1. MgAl3 (Pm-3m): mBEEF DOS near E_F (about ±0.2 eV) 0.331 states/eV per atom
2. NbTe2 (niobium ditelluride) (R3m): r2SCAN+rVV10 DOS near E_F (about ±0.2 eV) 0.925 states/eV per atom, mean Fermi speed 2.616 10⁵ m/s
3. InZrCu4 (F-43m): r²SCAN DOS near E_F (about ±0.2 eV) 0.578 states/eV per atom
4. Cu6ZnGe (P-6m2): PBEsol DOS near E_F (about ±0.2 eV) 0.296 states/eV per atom
5. Mg3Hf2Ru (P4/mmm): HSE06 DOS near E_F (about ±0.2 eV) 0.776 states/eV per atom
6. Zr5Zn (P4/mmm): LDA DOS near E_F (about ±0.2 eV) 1.332 states/eV per atom
7. VRh2Ir (P4/mmm): r²SCAN DOS near E_F (about ±0.2 eV) 0.509 states/eV per atom, mean Fermi speed 5.271 10⁵ m/s, intraband plasma frequency ω_p (isotropic average) 5.628 eV, Drude plasma frequency for light polarized in the basal plane 5.552 eV, c-axis unscreened plasma energy 5.778 eV, mean ρ_0 × λ over crystal directions 9.888 10⁻¹⁶ Ω m²
8. NbMo2Se2Te4 (P3m1), 1.5 GPa: rVV10 DOS near E_F (about ±0.2 eV) 0.513 states/eV per atom
9. HfIrGe2 (P4/nmm): PBEsol DOS near E_F (about ±0.2 eV) 0.391 states/eV per atom, shear modulus (VRH average) 83.86 GPa, VRH Young's modulus 211.7 GPa, elastic constant C11 246.1 GPa, elastic constant C12 122.3 GPa, elastic constant C13 90.60 GPa
10. Ta6CSb (R-3): PBEsol DOS near E_F (about ±0.2 eV) 0.708 states/eV per atom, shear modulus (VRH average) 23.55 GPa, VRH Young's modulus 68.06 GPa, elastic constant C11 281.8 GPa, elastic constant C12 180.1 GPa, elastic constant C13 158.7 GPa
11. MgZr3N (Pmmm): OFR2 DOS near E_F (about ±0.2 eV) 0.563 states/eV per atom
12. NbRh2Zn (Fm-3m): rev-vdW-DF2 DOS near E_F (about ±0.2 eV) 0.803 states/eV per atom, mean Fermi speed 2.649 10⁵ m/s
13. Ni2Ga2Sn (P-3m1), -3% biaxial strain in the (0001) plane: HSE03 DOS near E_F (about ±0.2 eV) 0.203 states/eV per atom, strain energy 20.34 meV/atom, average in-plane stress (tensile positive) -7.476 GPa
14. LaNi2SbAs (Cmcm): rev-vdW-DF2 DOS near E_F (about ±0.2 eV) 0.412 states/eV per atom
15. Li2PtAl (F-43m): optPBE-vdW DOS near E_F (about ±0.2 eV) 0.348 states/eV per atom, mean Fermi speed 8.419 10⁵ m/s, intraband plasma frequency ω_p (isotropic average) 7.212 eV, mean ρ_0 × λ over crystal directions 8.821 10⁻¹⁶ Ω m²
16. Zr5Hg (P4/mmm): WC DOS near E_F (about ±0.2 eV) 1.188 states/eV per atom
17. CrIr3 (Pm-3m): SCAN DOS near E_F (about ±0.2 eV) 0.665 states/eV per atom, mean Fermi speed 5.906 10⁵ m/s, spin polarization ratio near the Fermi energy 38.44 %, largest local spin magnetic moment μ_spin 2.316 μB
18. antiperovskite Sc3InN (Pm-3m), -3% uniaxial strain along [111], other dimensions held: LDA DOS near E_F (about ±0.2 eV) 0.423 states/eV per atom, strain energy 12.37 meV/atom, axial stress under uniaxial loading (tensile positive) -7.951 GPa
19. Ta3Ru (Pm-3n): PBEsol DOS near E_F (about ±0.2 eV) 0.632 states/eV per atom, shear modulus (VRH average) 101.2 GPa, VRH Young's modulus 267.3 GPa, elastic constant C11 473.6 GPa, elastic constant C12 135.8 GPa, elastic constant C44 70.91 GPa
20. CuSnPTe (R3m): r²SCAN DOS near E_F (about ±0.2 eV) 0.209 states/eV per atom, mean Fermi speed 4.075 10⁵ m/s
21. C15 SrPt2: HSE06 DOS near E_F (about ±0.2 eV) 0.498 states/eV per atom
22. V2CGe MAX phase, 9 GPa: MS-B86bl DOS near E_F (about ±0.2 eV) 0.550 states/eV per atom
23. B19 MoRh, +2.4% [010] uniaxial strain, lateral dimensions fixed: PBEsol DOS near E_F (about ±0.2 eV) 0.796 states/eV per atom, mean Fermi speed 4.950 10⁵ m/s, axial stress under uniaxial loading (tensile positive) 11.93 GPa
24. L21 ScPd2In, using the TiPd2In cell parameters: LAK DOS near E_F (about ±0.2 eV) 0.471 states/eV per atom, mean Fermi speed 6.819 10⁵ m/s